First-principles data

We ran MACE-MPA-0 (machine-learned potential) on Ti2W2Co2NiPt (#65) and found that its E_mix (ref. TiWCoPt and TiWCoNi, both Pmmm) is 2.696 meV per atom.